DFT results

Within PBEsol, Pd substituting for Ni in NiWO4 (P2/c) (12.5% Pd) (remark: not the ground state) is found to have a net spin magnetization integrated over the cell of 12 μ_B and a largest local spin magnetic moment μ_spin of 1.508 μ_B.
Va_Cu^{0} (4-fold site) in CaLa2Cu4Si4 (Immm, no. 71) (33-atom cell, chemical potentials of the pure elements) was studied in HSE06 (remark: doubtful: it includes the strain energy of another functional's geometry), where its defect formation energy equals 1.59 eV.
The (010) surface of Sm2OS2 (P21/c) (3.5 Å film) was studied in PBEsol, where its avg. NN distance r_NN equals 2.364 Å, its film thickness t from the outermost nuclear positions equals 3.162 Å and its separation of the closest pair of atoms equals 2.161 Å.
Mg4TiSiO8 (C2/m) was studied in r²SCAN, where its length of lattice vector a equals 10.17 Å, its b equals 5.854 Å and its cell parameter along the c axis equals 5.826 Å.
Within MACE-MPA-0 (machine-learned potential), the (101) surface of SrMnSb2 (P4/nmm) (4.1 Å film) (remark: not the ground state) is found to have an E_surf of 0.53 J/m^2.
Within r2SCAN+SOC, LuPb2 (I4/mmm, no. 139) is found to have an electronic density of states near the Fermi level (within about 0.2 eV) of 0.829 states/eV per atom and an average v_F of 5.957 10⁵ m/s.
A (1 0 0) slab of CaZrV2O8 (I-4m2, no. 119) (3.5 Å thick layer) was studied in HSE06, where its avg. NN distance r_NN equals 1.777 Å, its film thickness t from the outermost nuclear positions equals 2.549 Å and its separation of the closest pair of atoms equals 1.633 Å.
Ti_Sc (13-fold site) in Sc3Ge2 (R-3, no. 148) (1 in every 18 substituted) was studied in BEEF-vdW, where its electronic density of states near the Fermi level (within about 0.4 eV) equals 0.780 states/eV per atom.